Calculated properties

NiAs-type PdSb (P63/mmc starting geometry) was studied in WC, where its electronic DOS in a window of about ±0.2 eV centered on the Fermi energy equals 0.475 states/eV per atom.
Within PET-OMat-S (machine-learned potential), CsCdClI2 (Pmmm) is found to have a G$_{VRH}$ of 8.13 GPa, a VRH-averaged elastic modulus E of 21.24 GPa, a ν$_{VRH}$ of 0.306, a longitudinal sound speed in the polycrystalline material of 2.535 km s⁻¹, a S-wave velocity of the polycrystalline material of 1.341 km s⁻¹ and a θ$_{D}$ from the mean sound velocity of 131.3 K.
Na$_{3}$SI (No. 160) was studied in PBE, where its energy relative to the Pm$\bar{3}$m phase equals 0.01 meV/atom.
YSc$_{2}$Ga$_{3}$N$_{6}$ (No. 5) (lattice parameters set to YSc$_{2}$Al$_{3}$N$_{6}$ values) was studied in PBEsol, where its electron effective mass m* equals 0.44 m0.